Calculated properties

compound, symmetry, system, theory, remark, result, measured
Mg2MnHgTe4, P3m1, -, r2SCAN+rVV10, not the ground state, directionally averaged hole effective mass (harmonic mean) 0.314 mₑ; maximum spin magnetic moment on a single atom 4.575 μB, -
galena (PbS), Fm-3m, -, PBEsol, doubtful: the gap is so narrow that the bands may be inverted, directionally averaged hole effective mass (harmonic mean) 0.097 mₑ, hole mass 0.1 m_e
LaLuO3, P63/mmc, -, PBEsol, -, directionally averaged hole effective mass (harmonic mean) 2.602 mₑ; G_VRH 60.06 GPa; E_VRH 157.6 GPa; C11 229.0 GPa; C12 122.8 GPa, -
Na2GeClBr3, Immm, -, AM05, -, directionally averaged hole effective mass (harmonic mean) 0.151 mₑ, -
CsAg2ScP2O8, P-3m1, -, PBEsol, doubtful, directionally averaged hole effective mass (harmonic mean) 4.516 mₑ, -
InGa4Al2As7, R3m, -, PBEsol, doubtful: the gap is so narrow that the bands may be inverted, directionally averaged hole effective mass (harmonic mean) 0.116 mₑ, -
AuAgF6, P312, -, r2SCAN-L, doubtful, directionally averaged hole effective mass (harmonic mean) 1.081 mₑ, -
CdHgZn4Te6, P3m1, -, r2SCAN, -, directionally averaged hole effective mass (harmonic mean) 0.267 mₑ, -
PtZnGe4N4, P42/mcm, -, optB86b-vdW, -, directionally averaged hole effective mass (harmonic mean) 1.656 mₑ, -
RbNaI2O6, Pm, -, PBEsol, -, directionally averaged hole effective mass (harmonic mean) 0.438 mₑ, -
RbK2H3, Immm, -, r2SCAN, -, directionally averaged hole effective mass (harmonic mean) 2.040 mₑ, -
Mg2SiSe4, Fd-3m, -, r2SCAN, -, directionally averaged hole effective mass (harmonic mean) 0.600 mₑ, -
Na2LiInBr6, R3, -, LDA, -, directionally averaged hole effective mass (harmonic mean) 1.339 mₑ, -
Pb2Zn2S3Te, P3m1, -, PBEsol, doubtful: the gap is so narrow that the bands may be inverted, directionally averaged hole effective mass (harmonic mean) 0.342 mₑ, -
CaMg2Sb2, P-3m1, +1% biaxial strain in the (0001) plane, PBEsol, -, directionally averaged hole effective mass (harmonic mean) 0.200 mₑ; total energy per atom referenced to zero strain 1.614 meV atom⁻¹; mean biaxial stress (tension positive) 0.934 GPa, -
Zr3PtS4Se4, P3m1, -, r2SCAN+D3(BJ), -, directionally averaged hole effective mass (harmonic mean) 0.515 mₑ; Γ-point frequency of the computational cell's topmost phonon branch 319.1 cm-1, -